Simulation summary

crystal  symmetry  system  method  result
Hf1 Li1 Pb1 Rh1  F-43m  -  HSE06  formation enthalpy -0.66 eV atom⁻¹
Nb1 O7 Y3  Cmcm  -  r2SCAN+D3(BJ)-ATM  mean atomic volume 13.0 Å³/atom
Ag1 Al1 Ta1  I4mm  -  PET-OMat-S (machine-learned potential)  mean atomic volume 17.0 Å³/atom
Se2 Ta1  R-3m  +3.38% [1-100]/[11-20] shear strain  SOGGA  density of electronic states g(E) within roughly 0.2 eV on either side of the Fermi level 0.556 states/eV per atom; average vF 4.927 10⁵ m/s